Calculated properties

Within HSE, an O vacancy near the interface of HfO2/SiO2 on Si(110) (2.9 Å into the amorphous HfO2 from interface 2, the first interface of SiO2 with HfO2, at a site bonded to 4 Hf) (remark: one site in one model; this method missed its lab check) is found to have an isotropic Hf-177 hyperfine coupling of the atom with the most spin (charge state +1) of 119.7 MHz. Within HSE, an O vacancy in the near-interface region of crystalline monoclinic HfO2(001) on amorphous SiO2 (5.9 Å into the monoclinic HfO2 from interface 2, at a site bonded to 3 Hf) (remark: one site in one model; this method missed its lab check) is found to have an isotropic Hf-177 hyperfine coupling of the atom with the most spin (charge state -1) of 56.3 MHz. Within HSE, near-interface oxygen vacancy in a-HfO2/a-Al2O3 (0.5 Å into the amorphous HfO2 from interface 2, at a site bonded to 1 Al + 3 Hf) (remark: one site in one model; this method missed its lab check) is found to have an isotropic Hf-177 hyperfine coupling of the atom with the most spin (charge state -1) of 15.8 MHz. an O vacancy near the interface of amorphous HfO2 on monolayer WSe2 (2.0 Å into the amorphous HfO2 from interface 2, at a site bonded to 3 Hf) was studied in HSE06+D3(BJ) (remark: one site in one model; this method missed its lab check), where its isotropic Hf-177 hyperfine coupling of the atom with the most spin (charge state +1) equals 150.9 MHz. Within HSE, an O vacancy near the interface of orthorhombic Hf0.5Zr0.5O2(100) on amorphous SiO2 (0.3 Å into the orthorhombic Hf0.5Zr0.5O2 from interface 2, at a site bonded to 1 Hf + 1 Si + 1 Zr) (remark: one site in one model; this method missed its lab check) is found to have an isotropic Hf-177 hyperfine coupling of the atom with the most spin (charge state -1) of -5.7 MHz.